First-principles data

Formula; System; Method; Remark; Mean Born effective charge of Hf along a [e]; Mean Born effective charge of Hf along b [e]; Mean Born effective charge of Hf along c [e]; Mean Born effective charge of O along a [e]; Mean Born effective charge of O along b [e]; Mean Born effective charge of O along c [e]
perovskite SrZrO3 with 4 Hf for Zr in 8 formula units; one quasi-random cell, stress-free, space group P-1, pseudocubic axes a ≤ b ≤ c; PBEsol on r2SCAN+rVV10 geometries; not checked against measurements; 5.79; 5.78; 5.78; -2.77; -2.78; -2.78
perovskite BaZrO₃:Hf (4 Hf_Zr per 8 f.u.); single SQS cell, stress σ = 0, SG P42/mmc, pseudocubic setting with a ≤ b ≤ c; PBEsol on r2SCAN+rVV10 geometries; not checked against measurements; 5.93; 5.93; 5.93; -2.91; -2.91; -2.91